Simulation summary

r²SCAN + harmonic transition-state theory predicts that an added oxygen atom in amorphous Ni<sub>60</sub>Nb<sub>40</sub> (mean across supercells, quantum tunneling not included) (remark: not checked against measurements; an unconverged hop may be higher; a most stable site has a host atom moved to another place, and a lower one may have been missed; for H in metallic glasses such barriers are mostly above the measured ones; a learned potential made the glass; may be off by several orders of magnitude) has a log10 of the diffusivity in m²/s (25 °C) of -35.2, a log10 of the diffusivity in m²/s (100 °C) of -29.4 and a log10 of the diffusivity in m²/s (400 °C) of -19.3.
RPBE + harmonic transition-state theory on rescaled r²SCAN geometries and vibrations gives migration of the F interstitial in cubic titanium monocarbide (TiC) in Fm-3m (at the energy minimum F displaces one C atom and sits on its lattice site) (remark: not checked against measurements; one saddle of the network is mostly a move of host atoms, with an assumed prefactor; a lower path may have been missed; most of the impurity would be trapped at vacancies, so a measured diffusivity would be lower) a log10 of the diffusivity in m²/s (100 °C) of -60.1, a log10 of the diffusivity in m²/s (400 °C) of -36.1, a log10 of the diffusivity in m²/s (800 °C) of -25.0, an activation energy of diffusion (Arrhenius slope at 400 °C) of 3.99 eV and a log10 of the diffusion prefactor D0 in m²/s (400 °C) of -6.2.
r²SCAN + harmonic transition-state theory predicts that an added oxygen atom in amorphous W<sub>2</sub>N (mean across supercells, quantum tunneling not included) (remark: not checked against measurements; a site's energy may be too low, if the glass itself settled; a cell of the glass isn't fully settled; the settled glass's own saddles weren't calculated, which makes the barrier unsure; a most stable site has a host atom moved to another place, and a lower one may have been missed; the glass itself settled at a site, which makes this unsure; one hop may have a higher saddle; for H in metallic glasses such barriers are mostly above the measured ones; a learned potential made the glass; may be off by several orders of magnitude) has a log10 of the diffusivity in m²/s (25 °C) of -57.4, a log10 of the diffusivity in m²/s (100 °C) of -47.2 and a log10 of the diffusivity in m²/s (400 °C) of -29.2.
RPBE + harmonic transition-state theory on rescaled r²SCAN geometries and vibrations gives B migration by the interstitial mechanism in V2AlC in P63/mmc (in the slowest direction, along [001]) (remark: not checked against measurements; most of the impurity would be trapped at vacancies, so a measured diffusivity would be lower) a log10 of the diffusivity in m²/s (100 °C) of -40.0, a log10 of the diffusivity in m²/s (400 °C) of -24.7, a log10 of the diffusivity in m²/s (800 °C) of -17.7, an activation energy of diffusion (Arrhenius slope at 400 °C) of 2.53 eV and a log10 of the diffusion prefactor D0 in m²/s (400 °C) of -5.8.
RPBE + harmonic transition-state theory on rescaled r²SCAN geometries and vibrations gives an added oxygen atom in amorphous Ni<sub>50</sub>Ta<sub>50</sub> (mean across supercells, quantum tunneling not included) (remark: not checked against measurements; the glass itself settled at a site, which makes this unsure; a most stable site has a host atom moved to another place, and a lower one may have been missed; for H in metallic glasses such barriers are mostly above the measured ones; a learned potential made the glass; may be off by several orders of magnitude) a log10 of the diffusivity in m²/s (25 °C) of -38.6, a log10 of the diffusivity in m²/s (100 °C) of -32.1 and a log10 of the diffusivity in m²/s (400 °C) of -20.8.
r²SCAN + harmonic transition-state theory gives migration of the C interstitial in hexagonal hafnium diboride (HfB<sub>2</sub>) in P6/mmm (along the fastest diffusion direction, in the (001) plane) (remark: not checked against measurements; most of the impurity would be trapped at vacancies, so a measured diffusivity would be lower) a log10 of the diffusivity in m²/s (100 °C) of -24.2, a log10 of the diffusivity in m²/s (400 °C) of -16.2, a log10 of the diffusivity in m²/s (800 °C) of -12.5, an activation energy of diffusion (Arrhenius slope at 400 °C) of 1.33 eV and a log10 of the diffusion prefactor D0 in m²/s (400 °C) of -6.3.
RPBE + harmonic transition-state theory on rescaled r²SCAN geometries and vibrations predicts that migration of the Br interstitial in hexagonal vanadium disilicide (VSi<sub>2</sub>) in P6<sub>2</sub>22 (ground state Br_Si with the Si atom pushed out, slow axis [001]) (remark: not checked against measurements; the lowest interstitial has a host atom off its site, which may take a high barrier to reach; in the undisturbed crystal it would dissolve less, bind to vacancies much more strongly and perhaps move faster; the small cell strains the saddle, raising its energy; most of the impurity would be trapped at vacancies, so a measured diffusivity would be lower) has a log10 of the diffusivity in m²/s (100 °C) of -28.5, a log10 of the diffusivity in m²/s (400 °C) of -19.1, a log10 of the diffusivity in m²/s (800 °C) of -14.9, an activation energy of diffusion (Arrhenius slope at 400 °C) of 1.56 eV and a log10 of the diffusion prefactor D0 in m²/s (400 °C) of -7.5.
r²SCAN+rVV10 + harmonic transition-state theory on rescaled r²SCAN geometries and vibrations gives migration of the F interstitial in orthorhombic iridium monosilicide (IrSi) in Pnma (ground state F_Si with the Si atom pushed out, slow axis [001]) (remark: not checked against measurements; the barrier along one axis is at rougher settings; one hop wasn't confirmed by a DFT saddle, so a barrier may be higher; most of the impurity would be trapped at vacancies, so a measured diffusivity would be lower) a log10 of the diffusivity in m²/s (100 °C) of -24.1, a log10 of the diffusivity in m²/s (400 °C) of -16.1, a log10 of the diffusivity in m²/s (800 °C) of -12.4, an activation energy of diffusion (Arrhenius slope at 400 °C) of 1.33 eV and a log10 of the diffusion prefactor D0 in m²/s (400 °C) of -6.1.
PBEsol + harmonic transition-state theory on rescaled r²SCAN geometries and vibrations gives migration of the B interstitial in trigonal divanadium nitride (V<sub>2</sub>N) in P-31m (along the fastest diffusion direction, in the (001) plane) (remark: not checked against measurements; the lowest interstitial has a host atom off its site, which may take a high barrier to reach; in the undisturbed crystal it would dissolve less, bind to vacancies more strongly and perhaps move faster; one saddle of the network is mostly a move of host atoms, with an assumed prefactor) a log10 of the diffusivity in m²/s (100 °C) of -38.3, a log10 of the diffusivity in m²/s (400 °C) of -24.0, a log10 of the diffusivity in m²/s (800 °C) of -17.5, an activation energy of diffusion (Arrhenius slope at 400 °C) of 2.36 eV and a log10 of the diffusion prefactor D0 in m²/s (400 °C) of -6.4.
r²SCAN+rVV10 + harmonic transition-state theory on rescaled r²SCAN geometries and vibrations predicts that P migration by the interstitial mechanism in Ti in P63/mmc (in the fastest direction, within the (001) plane) (remark: not checked against measurements; most of the impurity would be trapped at vacancies, so a measured diffusivity would be lower; reaching this path from the most stable site may cost more) has a log10 of the diffusivity in m²/s (100 °C) of -15.6, a log10 of the diffusivity in m²/s (400 °C) of -11.1, a log10 of the diffusivity in m²/s (800 °C) of -9.0, an activation energy of diffusion (Arrhenius slope at 400 °C) of 0.75 eV and a log10 of the diffusion prefactor D0 in m²/s (400 °C) of -5.5.
r²SCAN + harmonic transition-state theory predicts that migration of the Ar interstitial in orthorhombic zirconium disilicide (ZrSi<sub>2</sub>) in Cmcm (Ar on the Si site with that atom kicked out in the ground state, along the fastest diffusion direction, [100]) (remark: not checked against measurements; the small cell strains the saddle, raising its energy; one saddle of the network is mostly a move of host atoms, with an assumed prefactor; most of the impurity would be trapped at vacancies, so a measured diffusivity would be lower; reaching this path from the most stable site may cost more) has a log10 of the diffusivity in m²/s (100 °C) of -17.8, a log10 of the diffusivity in m²/s (400 °C) of -13.0, a log10 of the diffusivity in m²/s (800 °C) of -10.8, an activation energy of diffusion (Arrhenius slope at 400 °C) of 0.79 eV and a log10 of the diffusion prefactor D0 in m²/s (400 °C) of -7.1.